DFT results

Calculations on Mo growth on Mo(110) by thermal ALD, half-cycle A: Mo(C6H6)2, half-cycle B: O2 (doses: 10 Pa for 2 s then 100 Pa for 10 s, with 5 s purges) with a mean-field microkinetic model on rev-vdW-DF2 (worse than guessing on published processes) (remark: this model missed its lab check; the model has no sink for the precursor's carbon, so any that stays limits growth; saturation is unsure, as dense layers rebuild the surface; no growth of Mo, with solid MoO2 favoured; that may be false, as this functional puts deposition too far uphill; the lack of growth may be false, as a ligand can't leave in the model) yield a net growth per cycle (GPC) of Mo at 100 °C of 0.00 atoms/nm², a net growth per cycle (GPC) of Mo at 200 °C of 0.00 atoms/nm² and a net growth per cycle (GPC) of Mo at 300 °C of 0.00 atoms/nm².
Calculations on thermal ALD of MoSi2 on Si-terminated tetragonal MoSi2(112) from MoCl5, then Si2H6 (doses: 10 Pa for 2 s then 100 Pa for 10 s, with 5 s purges) with a mean-field microkinetic model on r²SCAN+rVV10//rev-vdW-DF2 (worse than guessing on published processes) (remark: this model missed its lab check; some by-products' volatility is assumed; saturation is unsure, as dense layers rebuild the surface; etching; that may be false, as this functional puts deposition too far uphill; the amount may depend on the film's assumed reach) yield a net growth per cycle (GPC) of Mo at 300 °C of -4.0 atoms/nm², a net growth per cycle (GPC) of Si at 300 °C of -8.1 atoms/nm², a net growth per cycle (GPC) of Mo at 400 °C of -5.0 atoms/nm² and a net growth per cycle (GPC) of Si at 400 °C of -10 atoms/nm².
With a mean-field microkinetic model on optB88-vdW//rev-vdW-DF2 (worse than guessing on published processes), we obtain for MoI4/SiH4 thermal ALD of Mo3Si (MoI4 dosed first) on Si-terminated Mo3Si(110) (doses: 10 Pa for 2 s then 100 Pa for 10 s, with 5 s purges) (remark: this model missed its lab check; growth from the precursor alone may be false; some by-products' volatility is assumed; unlimited, CVD-like growth from an endless supply of gas, off the film's composition, with solid MoI2 favoured; the amount may depend on the film's assumed reach) a net growth per cycle (GPC) of Mo at 300 °C of 150 atoms/nm² and a net growth per cycle (GPC) of Si at 300 °C of 300 atoms/nm².